DFT results

tetragonal Tl<sub>2</sub>MgPdF<sub>6</sub> [I4/mmm]
functional: r²SCAN
E<sub>form</sub>: -2.3 eV/atom

monoclinic PdSi<sub>2</sub>Se<sub>5</sub> [Cm]
functional: optB86b-vdW
E<sub>form</sub>: -0.4 eV/atom

tetragonal Pd<sub>2</sub>PtCu [P4/nmm]
functional: r²SCAN
E<sub>form</sub>: -0.1 eV/atom

orthorhombic Li<sub>3</sub>Ni<sub>2</sub>In<sub>3</sub>O<sub>8</sub> [F222]
functional: r2SCAN+U
E<sub>form</sub>: -1.8 eV/atom

tetragonal PmZn<sub>6</sub> [I4/mmm]
functional: r²SCAN
E<sub>form</sub>: -0.2 eV/atom

orthorhombic Nb<sub>2</sub>NiOs<sub>5</sub> [Cmcm]
functional: r²SCAN
E<sub>form</sub>: -0.1 eV/atom

tetragonal Na<sub>4</sub>MgMn<sub>3</sub>As<sub>4</sub> [P-42m]
functional: PBE
E<sub>form</sub>: -0.4 eV/atom

LiMgNi5Sb2 [P3m1]
functional: r²SCAN
E<sub>form</sub>: -0.1 eV/atom

hexagonal La<sub>2</sub>Fe<sub>2</sub>I [P6<sub>3</sub>/mmc]
functional: PBE
E<sub>form</sub>: -0.5 eV/atom

monoclinic Cs<sub>2</sub>CrTiCl<sub>6</sub> [C2/m]
functional: r2SCAN+U+rVV10
E<sub>form</sub>: -2.0 eV/atom

cubic RbF [Pm-3m]
functional: r²SCAN
E<sub>form</sub>: -2.8 eV/atom
lab value: RbF (Fm-3m): formation enthalpy = -553.1 kJ/mol (298 K)

cubic SmN [Fm-3m]
functional: r2SCAN+rVV10
E<sub>form</sub>: -1.8 eV/atom
lab value: formation enthalpy = -330 kJ/mol (rock salt)